Computed values

PBEsol ΔSCF on r2SCAN geometries predicts that N on Ga's site in wurtzite GaN (P63mc) (charge +2, atom: Ga with 3 N at 1.88 to 1.91 Å, 3.7 Å from the defect) (remark: such values missed their lab check, which had only other elements) has a Ga 2p core-electron binding energy shift (ΔCEBE) relative to the pristine lattice of 1.33 eV.
r2SCAN + a Boltzmann size-effect model gives breithauptite (NiSb) (P63/mmc) ((11-20) top surface, current in that plane and perpendicular to [0001], single crystal with fully diffuse surfaces) (remark: not checked against measurements; its bulk resistivity comes from a calculation that missed its lab check) a ρ_film (5 nm, 295 K) of 17.3 μΩ-cm, a ρ_film (10 nm, 295 K) of 12.8 μΩ-cm and a ρ_film (20 nm, 295 K) of 10.3 μΩ-cm.
r2SCAN ΔSCF gives an O atom (bonded to 2 W at 2.03 to 2.17 Å and 2 Zr at 2.13 to 2.20 Å; 2.4 Å from the defect's centre; 1.5 Å outside the electrode's outer plane that the polarization points towards) at interstitial H (0.4 Å outside the electrode's outer plane that the polarization points towards) in a stack of o-phase Hf0.5Zr0.5O2 with W(001) top and bottom electrodes and 6.0 added O per nm² (remark: atoms' shifts narrowly missed their lab check; one small model of the interface; the stack has a lower, rebuilt form) a change in the same atom's O 1s binding energy on introducing the defect of -0.17 eV.
r2SCAN+rVV10//rev-vdW-DF2 gives the hydrogen adatom on the (110) face of molybdenum with a pre-existing C5H5 adlayer of 2.3 rings per nm² (slab cell with a surface area of 1.75 nm²) (remark: the same calculation in rev-vdW-DF2 missed its lab check on clean surfaces) an energy of formation from H2(g) of -0.84 eV.
rev-vdW-DF2 gives the dissociation of adsorbed AlCl3I into adsorbed AlCl3 and I on the Al/Sc-terminated Al3Sc(111) surface an Al-I separation at the saddle point for the dissociating bond of 2.86 angstrom, a magnitude of the imaginary frequency at the transition state in the rigid-slab approximation of 69 cm^-1, a net atomic Bader charges summed over the adsorbate in the transition state of -0.86 e and a ΔZPE‡ (forward) of -0.01 eV.
LAK on r2SCAN geometries predicts that a Ga atom (bonded to 4 O; 3.52 Å from the defect) at an O vacancy holding one H (charge -1; as H on metal; the missing O was bonded to 3 In and 1 Zn; nearest metals Zn at 1.6 Å, In at 1.9 Å, In at 2.4 Å, In at 2.4 Å and Ga at 3.5 Å) in amorphous-phase InGaZnO4 (remark: such values missed their lab check; a learned potential made the glass; metals trap two of the electrons, and in HSE06 such forms are almost never as stable as charge +1) has a ⁷¹Ga C_Q of 13.1 MHz.
HSE06 hybrid DFT gives N occupying the oxygen site in amorphous 4:2:3 In-Ga-Zn oxide (n-type limit (E_F at the CBM), chemical potentials set by ½N2 and ½O2, original first shell of the O site: Zn at 2.08 Å, In at 2.11, 2.18 and 2.21 Å) (remark: a learned potential made the glass; not checked against measurements, and a related check on crystals missed; one site in one model) an E_form, charge state +1 of 5.79 eV and an E_form, charge state -1 of 4.30 eV.
HSE06 hybrid DFT predicts that the F–vacancy complex (F(O)–V(O)) in monoclinic gallia (most stable geometry for each charge state) (remark: the pair may not be bound; its two charges lie on unlike sites or axes; not checked against measurements) has a thermodynamic transition level ε(+3/+1) relative to the valence band maximum at a hydrostatic volumetric strain of -1.5% of 2.217 eV, a thermodynamic transition level ε(+3/+1) relative to the valence band maximum at a hydrostatic volumetric strain of +1.5% of 2.326 eV, a (+3/+1) charge transition level above the VBM at -2% biaxial strain in the (001) plane of 2.224 eV, a (+3/+1) charge transition level above the VBM at +2% biaxial strain in the (001) plane of 2.272 eV, a thermodynamic transition level ε(+3/+1) relative to the valence band maximum, uniaxial stress along [100] giving -1% strain of 2.316 eV and a thermodynamic transition level ε(+3/+1) relative to the valence band maximum, uniaxial stress along [100] giving +1% strain of 2.226 eV.
r2SCAN+rVV10 gives antipolar orthorhombic (Pbca) Hf0.5Zr0.5O2 (clamped to the polar phase's (001) plane at +1% biaxial strain, in its own lowest orientation, one quasi-random Hf16Zr16O64 cell) (remark: not checked against measurements) an energy relative to the polar orthorhombic Pca2_1 film of -19.2 meV per formula unit.
rev-vdW-DF2//r2SCAN+rVV10 gives GeEt4 adsorbed on hydroxylated α-Al2O3(0001), with 15.3 bridging OH per nm² (non-dissociative adsorption, θ = 0.73 nm⁻²) (remark: not checked against measurements) an energy of adsorption, negative when adsorption is favorable of -0.62 eV.
r2SCAN+rVV10 predicts that the reaction HF(g) → HF(surface, split or whole) on clean p(2×2)-reconstructed Ge(100) surface with asymmetric (buckled) dimers after uptake of 6.3 HF/nm² (1.28 nm² slab cell) (remark: this method missed its lab check on metals; a rebuilt layer, which a real surface needn't reach) has a mean energy of reaction for building up this coverage from zero of -1.17 eV and a mean energy change of the reaction on going from 4.7 nm⁻² to this coverage of -0.42 eV.
transition-state theory on r2SCAN+rVV10 predicts that the reaction Mo(MeCp)(CO)2(NO) → Mo(MeCp)(CO)2(NO)* (between the inhibitors; Mo(MeCp)(CO)2(NO) = dicarbonyl(methylcyclopentadienyl)(nitrosyl)molybdenum) at a full inhibitor layer of bis(dimethylamino)dimethylsilane (bound by SiMe2(NMe2)2 → SiC4H12N* + C2H6N*; 1.1 per nm²) on bare TiN(100) (1.78 nm² cell, gas at 10 Pa) (remark: not checked against measurements; from a constrained structure, not a true saddle; its electronic state is in doubt; the top may be a constrained point on the way into the layer; with estimated vibrations) has a log10 of the first-order pre-exponential factor for reaction of the adsorbed species in s⁻¹ at 250 °C of 13.5 and a log10(k/s⁻¹) from the adsorbed state at 250 °C of 3.1.
r2SCAN meta-GGA predicts that tantalum at the Σ13 (31-40)[0001] symmetric tilt boundary of hexagonal close-packed Ru (on the Ru site under the strongest compression, 1 solute/0.83 nm²) (remark: this method missed its lab check) has a ΔE_seg (bulk Ru substitutional reference, negative = exothermic segregation) of -0.18 eV.
HSE06 hybrid DFT gives Cr substituting for In (Cr(In)) in bixbyite indium sesquioxide (charge +1, spin 1, on the In site with 6 O at a mean 2.19 Å, about C2 symmetry, nucleus: Cr with 6 O at 1.90 to 2.12 Å, part of the defect and with the most spin) a Voronoi atomic spin population ρ of 2.068 electrons, a s contribution to the site's PAW-sphere spin magnetisation of 0.023 electrons, a p-projected spin magnetization within the atom's PAW sphere of 0.021 electrons and a d-projected spin magnetization within the atom's PAW sphere of 2.041 electrons.
r2SCAN+rVV10 gives the reaction Si-O + NH3 → Si-NH2 + H-O of one molecule with one Si-O bond in methylated silica glass (SiCOH) with three Si atoms per methyl group (simulation cell Si30C10O55H30) (at the TS for cleavage of one typical Si–O bond (length 1.6 Å, Si–O–Si angle 153°, Si center bound to 4 O, departing O to 2 Si)) (remark: the glass is a bond-switching model) a QTAIM charge of the attacked Si center of 3.23 e, a leaving O Bader charge of -1.57 e, a net atomic charge of the molecule's N from Bader analysis of -1.49 e and a net atomic charge of the transferred H from Bader analysis of 0.53 e.
r2SCAN meta-GGA gives an O atom (bonded to 1 Ga and 2 Zn; 3.25 Å from the defect) at an O vacancy holding one H (charge -1; as H on metal; the missing O was bonded to 2 Ga and 1 Zn; nearest metals Ga at 1.7 Å, Zn at 1.8 Å, Ga at 2.5 Å, Zn at 3.1 Å and Zn at 3.3 Å) in gallium zinc oxide (amorphous, 1 Ga per 5 Zn) (remark: such values missed their lab check; a learned potential made the glass; metals trap two of the electrons, and in HSE06 such forms are almost never as stable as charge +1) a ¹⁷O quadrupole coupling C_Q (eQV_zz/h) of 3.78 MHz and a η (EFG) of 0.59.
HSE06 on r2SCAN geometries gives a Zn atom (neighbours O at 1.92, 1.94, 2.03 and 2.40 Å; nearest metal Ga at 2.94 Å; 2.0 Å from the defect) at an O vacancy (charge +1; the missing O was bonded to 1 In, 2 Ga and 1 Zn; nearest metals Ga at 1.7 Å, Zn at 2.0 Å, Ga at 2.3 Å, In at 2.4 Å and Ga at 3.5 Å) in amorphous mixed oxide of indium, gallium and zinc in the atomic proportions 1:4:1 (remark: a learned potential made the glass; this form is never the stable one in HSE06) an atomic s spin population ρ_s in the PAW sphere of 0.018 electrons, a p-projected spin density integrated over the atomic PAW sphere of 0.033 electrons and a d spin density integrated over the atom's PAW sphere of 0.013 electrons.
rev-vdW-DF2//r2SCAN+rVV10 gives the reaction O-H* + Hf(OiPr)4 → O-Hf(OiPr)3* + iPrOH (Hf(OiPr)4 = tetraisopropoxohafnium) on Cu native-oxide surrogate, Cu2O(100) with 5.6 bridging OH per square nanometer (in-plane cell area 1.43 nm²) (remark: r2SCAN+rVV10 missed its lab check on barriers; crowded by its periodic images; includes a rearrangement of the surface) a transition-state energy relative to the adsorbed state of 0.10 eV.
PBEsol on r2SCAN+rVV10 geometries gives a superlattice built from repeated rutile TiO2/GeO2 (110) bilayers (3 and 1 cation planes in turn, stress-free, space group Pmmm, the ideal rutile cell's axes a ≤ b) (remark: this method missed its lab check) an electronic dielectric constant along a of 6.51, an ε_∞ along b of 6.51 and a high-frequency relative permittivity parallel to the c axis of 7.84.
RPBE//PBE0-D3(BJ) gives the gas-phase reaction SiF3CH3 → CH3 + SiF3 a reaction enthalpy Δ_rH at T = 298 K of 376.3 kJ mol⁻¹.
HSE06 (partly with r2SCAN force constants) + T-matrix and Boltzmann transport gives Li at an interstitial site (Li(i)) in cubic boron nitride (1×10²⁰ cm⁻³ of defects in the +1 charge state, neglecting phonon-carrier scattering) (remark: the same calculation in r2SCAN missed its lab check on dopants that give free carriers; the defect's scattering is probably a little low) an average inverse phonon lifetime due to defects at 3 THz of 0.030 ns⁻¹, an average inverse phonon lifetime due to defects at 4 THz of 0.098 ns⁻¹, an average inverse phonon lifetime due to defects at 6 THz of 0.52 ns⁻¹, an average inverse phonon lifetime due to defects at 8 THz of 1.8 ns⁻¹, an average inverse phonon lifetime due to defects at 12 THz of 11 ns⁻¹ and an average inverse phonon lifetime due to defects at 16 THz of 45 ns⁻¹.
ωB97X-D3(BJ) predicts that gaseous GeMe(OH)⁺ (doublet, cation of: hydroxo(methyl)germanium) has a distance between Ge and C of 1.975 angstrom, a distance between Ge and O of 1.714 angstrom and an angle C-Ge-O of 109 °.
r2SCAN meta-GGA predicts that a Zn atom (bonded to 4 O; to 5 O without the defect; 3.99 Å from the defect) at interstitial H (charge -1; as a hydroxyl; nearest metals Ga at 2.3 Å, Zn at 2.4 Å, Zn at 2.7 Å, Zn at 2.8 Å and In at 3.0 Å) in amorphous In-Ga-Zn oxide (In:Ga:Zn = 1:3:6) (remark: not checked against measurements; a learned potential made the glass; metals trap two of the electrons, and in HSE06 such forms are almost never as stable as charge +1; without the cell's charged background, about 0.2 eV higher per unit of positive charge; with the core hole its sign may differ) has an initial-state ΔBE(Zn 1s) vs. the Zn mean in the defect-free film of 0.40 eV and an initial-state zinc 1s core-electron binding energy minus that of the same atom without the defect of 0.15 eV.
r2SCAN with a full core hole predicts that an O atom (of a hydroxyl; neighbours Zn at 1.99 Å (which has 5 O), Ga at 2.07 Å (5 O), In at 2.24 Å (6 O); H at 1.025 Å; 1.03 Å from the defect) at interstitial H (charge +1; as a hydroxyl; nearest metals Zn at 2.3 Å, In at 2.6 Å, Ga at 2.7 Å, In at 2.7 Å and In at 2.9 Å) in amorphous mixed oxide of indium, gallium and zinc in the atomic proportions 4:1:1 (remark: such values missed their lab check; a learned potential made the glass; includes a lasting rearrangement of the glass) has a defect-induced shift of the same atom's O K-edge onset of 1.11 eV and an E_centroid(with defect) − E_centroid(without defect) for the same atom's O K-edge absorption of 0.72 eV.